Computed values

Q: What does hybrid DFT (HSE06) give for Al on Ge's site next to Ga on Ge's site in rutile GeO2 (space group P42/mnm) (charge 0, spin 1, about Cs symmetry, nucleus: Al with 6 O at 1.84 to 2.00 Å, part of the defect, 2.0 Å from the atom with the most spin)?
A: The quadrupole coupling constant CQ(²⁷Al) is -4.67 MHz, the asymmetry parameter η is 0.67, the integrated spin magnetization in the atom's Voronoi volume is -0.007 electrons, the atomic s spin population ρs (PAW sphere) is -0.002 electrons, the atomic p spin population ρp (PAW sphere) is -0.004 electrons and the d-orbital spin population in the atom's PAW sphere is -0.002 electrons.

Q: What does hybrid DFT (HSE06) give for Co on C's site in C (space group Fd-3m) (charge -2, spin 3/2, about Td symmetry, nucleus: C with 4 C at 1.49 to 1.56 Å, 2.56 Å from the atom with the most spin, mean of 12 alike)?
A: The isotropic ¹³C hyperfine coupling constant is 0.37 MHz, the ¹³C anisotropic hyperfine parameter b (A∥ = a + 2b) is 0.85 MHz, the integrated spin magnetization in the atom's Voronoi volume is 0.012 electrons and the atomic p spin population ρp (PAW sphere) is -0.002 electrons.

Q: What does transition-state theory on RPBE//r2SCAN+rVV10 give for the etch step CF3I(g) → CF3 (on 1 O and 1 Zr) + I (on 2 Zr), with the surface's O-Zr formed (CF3I breaking its C-I bond) on bare (001) surface of monoclinic ZrO2 (1.07 nm² surface cell) (remark: not checked against measurements; the surface is metastable, as it has a lower form)?
A: The base-10 logarithm of the forward rate per unoccupied site in s⁻¹, from the gas at 1 Torr, 25 °C is -35.2, the base-10 logarithm of the forward rate per unoccupied site in s⁻¹, from the gas at 1 Torr, 250 °C is -19.7 and the base-10 logarithm of the forward rate per unoccupied site in s⁻¹, from the gas at 1 Torr, 600 °C is -11.2.

Q: What does r2SCAN+rVV10 give for the band of the bend of OH bonded to three Al (mixed with the Al-O stretch of O bonded to three Al and Hf; the 4th highest in wavenumber of 4 such; one mode per cell) at the reacting site after the step O-H* + HfCl4 → O-HfCl3* + HCl on hydroxylated α-Al2O3(1-102), with 4.1 terminal OH and 4.1 bridging OH per nm² (1.2 nm² cell) (remark: such values missed their lab check in r2SCAN+rVV10; the product may have lower forms; less sure, as it couples to atoms that were held)?
A: The harmonic wavenumber is 638 1/cm.

Task: estimate the r2SCAN-D4//ωB97X-D3(BJ) result for the reaction MoBr4(g) + SiH2Cl2(g) → Mo(SiHCl2)Br3(g) + HBr(g) (remark: not checked against measurements).
Answer: molar reaction enthalpy ΔrH at T = 298 K 91.6 kJ mol⁻¹

Q: What does optB88-vdW//rev-vdW-DF2 give for the reaction MoOCl4* + Si* → MoOCl3* + SiCl* on Si-terminated Mo3Si(110) precovered with 8.9 Si per nm² (surface cell area 1.35 nm²) (remark: the same calculation in rev-vdW-DF2 missed its lab check on clean surfaces' barriers; only an estimate, as no saddle converged; it binds differently on the clean surface)?
A: The TS energy shift, covered minus clean surface, gas-referenced is 1.00 eV.

Task: estimate the HSE06 on r2SCAN geometries result for InAs:Hg (F-43m, [Hg] = 1.1×10²¹ cm⁻³, 6.25% of the In sublattice) (non-SOC calculation, ordered array of charge-neutral dopants, undoped r2SCAN+rVV10 cell parameters) (remark: this method missed its lab check).
Answer: calculated shift in bandgap energy from the undoped to the doped crystal (host-like band edges) -0.123 eV

Q: What does hybrid DFT (HSE06) give for Re(Be) in wurtzite BeO (remark: spin-orbit coupling matters here, and is left out; less sure for a partly filled d or f shell; the host's gap may be too narrow)?
A: The trap level Et − Ev (+3/+2) is 2.09 eV, the trap depth Ec − Et (+3/+2) is 7.48 eV, the trap level Et − Ev (+2/+1) is 3.32 eV, the trap depth Ec − Et (+2/+1) is 6.24 eV, the trap level Et − Ev (+1/0) is 5.33 eV and the trap depth Ec − Et (+1/0) is 4.24 eV.

Task: estimate the r2SCAN on HSE06 geometries result for a nearest-neighbor N(O)–Mg(Hf) pair in ordered Hf0.5Zr0.5O2 (space group Pc) (polar orthorhombic phase, Hf and Zr in alternate (001) planes, charge +2, spin 1/2, on the O site with 2 Hf and 1 Zr at a mean 2.11 Å, about C1 symmetry, nucleus: O with 1 N at 1.34 Å, 1 Mg at 2.09 Å, 1 Zr at 2.39 Å and 1 Hf at 2.89 Å, 1.34 Å from the atom with the most spin) (remark: in a test radical the isotropic part was over 25% off the all-electron value).
Answer: ¹⁷O isotropic hyperfine coupling constant -31.2 MHz and ¹⁷O anisotropic hfi parameter (A∥ − a)/2 -36.0 MHz

Q: What does r2SCAN+rVV10 give for an isolated Pt adatom at the A step of stepped Co(0001) (square microfacet) (remark: this method missed its lab check on barriers)?
A: The activation energy for adatom hopping on the upper terrace is 0.136 eV, the step-edge diffusion barrier (hopping along the step's foot) is 0.548 eV, the activation energy for hopping down over the step edge, starting at the upper edge is 0.835 eV, the Ehrlich–Schwöbel barrier via hopping (saddle-point energy at the step minus that on the terrace) is 0.604 eV, the exchange barrier for interlayer transport down the step, measured from the upper-edge site is 0.018 eV and the saddle-point energy for step descent by exchange relative to the terrace-diffusion saddle point is -0.213 eV.

Q: What does rev-vdW-DF2 give for the reaction Al(CH3)2Cl* → Al(CH3)Cl* + CH3* on Al-terminated γ-TiAl(110) precovered with 4.4 N(CH3)2 per nm² (surface cell area 1.37 nm²)?
A: The Al-C separation at the saddle point for the dissociating bond is 2.60 Å, the magnitude of the imaginary frequency at the transition state in the rigid-slab approximation is 63 1/cm, the Q_ads^TS (Bader, net) is -1.25 e and the zero-point energy correction to the forward activation energy is 0.04 eV.

Q: What does binary-encounter-Bethe (BEB) theory on Hartree-Fock orbitals with an ωB97M-V threshold give for gaseous Te(iPr)Cl (name: chloro(isopropyl)tellurium) (remark: this method missed its lab check)?
A: The total electron ionization (EI) cross-section maximum is 16.1 Å².

Q: What does HSE06 ΔSCF on r2SCAN geometries give for an O atom (neighbours Ga at 1.88 Å (which has 4 O), Ga at 1.96 Å (4 O), Zn at 2.15 Å (3 O), In at 2.16 Å (5 O); 2.33 Å from the defect) at an O vacancy (charge 0; the missing O was bonded to 2 In, 1 Ga and 1 Zn; nearest metals Zn at 1.7 Å, Ga at 2.0 Å, In at 2.4 Å, In at 2.6 Å and Ga at 3.2 Å) in amorphous phase of In-Ga-Zn-O with 4:1:1 cation stoichiometry (remark: not checked against measurements; a learned potential made the glass)?
A: The O 1s core-level binding energy shift relative to the O average in the defect-free film is 1.28 eV.

Task: estimate the optB88-vdW//rev-vdW-DF2 result for the elementary step SiClF3* → SiF3* + Cl* at the Co/Si-terminated (110) surface of CoSi2 (remark: not checked against measurements).
Answer: reaction energy with each species adsorbed separately -0.73 eV

Q: What does ωB97M-V//ωB97X-D3(BJ) give for the gas-phase dissociative ionization e⁻ + Zr(vinyl)(NMe2)3 → Zr(NMe2)3 + C2H3⁺ + 2 e⁻ (remark: not checked against measurements)?
A: The thermochemical threshold Eth(0 K) is 12.06 eV.

Q: What does DFT (r2SCAN) give for H substituting for N at a mixed (a+c) threading dislocation in AlN (space group P63mc) (b = 1/3⟨11-23⟩, line direction [0001], slip plane (1-100), lowest-energy core found, one defect every 10.0 Å along the line) (remark: this method missed its lab check in Si; the core shifts or is rebuilt, so it depends on the defects' spacing; may not be converged with the cell's size)?
A: The defect–dislocation interaction energy at defect charge q = +2, with attraction counted as positive is 3.61 eV, the defect–dislocation interaction energy at defect charge q = +1, with attraction counted as positive is 3.45 eV, the defect–dislocation interaction energy at defect charge q = 0, with attraction counted as positive is 3.84 eV, the defect–dislocation interaction energy at defect charge q = -1, with attraction counted as positive is 4.88 eV and the defect–dislocation interaction energy at defect charge q = -2, with attraction counted as positive is 6.53 eV.

Task: estimate the RPBE//r2SCAN+rVV10 result for the reaction Sn(NMe2)4 → Sn(NMe2)3* + NMe2* (dissociative adsorption) on pristine wurtzite ZnO(10-10) (1.34 nm² surface cell) (remark: not checked against measurements; charge probably enters the slab's conduction band, so it's sensitive to the k-mesh and method).
Answer: overall reaction energy, from the separated reactants to the product 0.09 eV

Task: estimate the LAK on r2SCAN geometries result for a Ga atom (bonded to 4 O; 3.67 Å from the defect) at an O vacancy (charge 0; the missing O was bonded to 1 In and 2 Ga; nearest metals In at 1.4 Å, Ga at 1.5 Å, Ga at 2.5 Å, In at 3.4 Å and Ga at 3.6 Å) in a-InGaO (In:Ga = 1:5) (remark: such values missed their lab check; a learned potential made the glass).
Answer: ⁷¹Ga quadrupole coupling constant (C_Q) -17.3 MHz

Task: estimate the DFT (PBEsol) result for diffusion of the interstitial N along the Σ9 (221)[1-10] symmetric tilt grain boundary in CsCl-type RuAl (remark: not checked against measurements).
Answer: segregation energy referenced to the identical defect in bulk RuAl (negative values favor segregation) -0.68 eV

Q: What does TASK give for a Mo vacancy near the interface of a-HfO2 on single-layer MoS2 (monolayer MoS2 side of interface 1, 3.0 Å in, site with 6 S neighbours) (remark: one site in one model; shallow levels aren't counted; includes a wider rearrangement of the stack; the carrier is trapped on other atoms nearby)?
A: The stable charge state with the Fermi level at the VBM of monolayer MoS2 is 4 e and the charge state with the lowest formation energy for EF at the CBM of ML MoS2 is -2 e.

Task: estimate the LAK on r2SCAN geometries result for an In atom (neighbours O at 2.09, 2.10, 2.12 and 2.14 Å; nearest metal Ga at 3.00 Å; 2.56 Å from the defect) at an O vacancy with one H 3.9 Å away (charge 0; as H on metal; the missing O was bonded to 1 In and 2 Ga; the metals nearest to the vacant site are Ga at 1.4 Å, In at 2.2 Å, In at 2.5 Å, In at 2.6 Å and In at 3.6 Å) in amorphous In-Ga oxide (In:Ga = 3:1) (remark: a learned potential made the glass; this form is never the stable one in HSE06).
Answer: s contribution to the local spin moment in the PAW sphere 0.007 electrons, p-electron spin moment of the atom within its PAW sphere 0.012 electrons and d-orbital spin population in the atom's PAW sphere 0.007 electrons

Task: estimate the r2SCAN+rVV10 result for a rhodium adatom on tungsten (100) (remark: this method missed its lab check on barriers; the slab's magnetism may be an artefact).
Answer: Ea for hopping along the fast-diffusion direction 1.007 eV, hopping diffusion barrier along the second easiest direction 1.160 eV and adatom–surface atom exchange barrier, Eex 1.519 eV

Task: estimate the RPBE//r2SCAN+rVV10 result for the etch step (*Si)Ge(OH)3 + H2O(g) → *SiH + Ge(OH)4(g) (H2O breaking the last Ge-Si back bond; once the site has reacted with 2 H2O) on Si0.5Ge0.5(100)-(2×1):H (one H per dimer atom) (reacting Ge initially has nearest neighbors O at 1.78, 1.79 and 1.80 Å and Si at 2.39 Å and loses its bond to the one at 2.39 Å, 1.22 nm² cell) (remark: r2SCAN+rVV10 missed its lab check on barriers; a lower path may exist; may include the relief of strain in an etched pit; one random arrangement of the alloy).
Answer: Ea,rev (from adsorbed products) 1.99 eV

Q: What does binary-encounter-Bethe (BEB) theory on G0W0 levels//ωB97X-D3(BJ) give for gaseous ZrEt4 (name: tetraethylzirconium) (remark: not checked against measurements)?
A: The ionization rate constant Kiz for Maxwellian electrons at Te = 2 eV is 1.2e-15 m³/s, the ionization rate constant Kiz for Maxwellian electrons at Te = 3 eV is 8.4e-15 m³/s, the ionization rate constant Kiz for Maxwellian electrons at Te = 5 eV is 4.9e-14 m³/s and the ionization rate constant Kiz for Maxwellian electrons at Te = 10 eV is 2.4e-13 m³/s.